Compound & Symmetry & Case & Functional & Result \\
\hline
BiBr & C2/m & - & r2SCAN+D4 & mean electron mass 0.22 electron masses \\
MnTiO2Br2 & Pmm2 & - & DFT (LDA) & volume 17.6 Å³ per atom \\
FeBr2 & - & nanosheet, +4% in-plane biaxial strain & DFT-PBEsol & work function 5.26 eV \\
Ti3VO8 & C2/m & +3% axial strain in the [010] direction & DFT-PBE & largest spin moment on one atom 0.795 μB \\